First-principles data

With r2SCAN, we obtain for SrW3 in P-3m1 a ρ_calc of 9.86 g/cc, a formation energy ΔEcp relative to the most competing phases of 54 meV per atom, an E_coh of 6.37 eV/atom and a total density of states (TDOS) at EF of 0.47 per eV per atom.
With r2SCAN, we obtain for Ag3InGeO5 in P-1 a ρ_calc of 6.94 g/cc, a formation energy ΔEcp relative to the most competing phases of 16 meV per atom and an E_coh of 3.99 eV/atom.
With r2SCAN, we obtain for CuGe2O5 in P1 a ρ_calc of 6.18 g/cc, a formation energy ΔEcp relative to the most competing phases of 24 meV per atom and an E_coh of 4.76 eV/atom.
Calculations on CoZnB in P21/m with r2SCAN yield a ρ_calc of 7.49 g/cc, a formation energy ΔEcp relative to the most competing phases of 28 meV per atom, an E_coh of 4.29 eV/atom and a total density of states (TDOS) at EF of 0.21 per eV per atom.
With r2SCAN+rVV10, we obtain for Tl2V2O7 in Fd-3m a ρ_calc of 8.06 g/cc, a formation energy ΔEcp relative to the most competing phases of 106 meV per atom, an E_coh of 5.00 eV/atom and a total density of states (TDOS) at EF of 0.28 per eV per atom.
With r2SCAN+rVV10, we obtain for HfGeF8 in Pbcm a ρ_calc of 5.76 g/cc, a formation energy ΔEcp relative to the most competing phases of 36 meV per atom and an E_coh of 5.10 eV/atom.
Calculations on CeScCdH7 in C2/m with r2SCAN yield a ρ_calc of 5.04 g/cc, a formation energy ΔEcp relative to the most competing phases of 96 meV per atom and an E_coh of 2.94 eV/atom.
With r2SCAN+rVV10, we obtain for CeCoPN in P4/nmm a ρ_calc of 6.71 g/cc, an E_coh of 5.64 eV/atom and a total density of states (TDOS) at EF of 0.307 per eV per atom.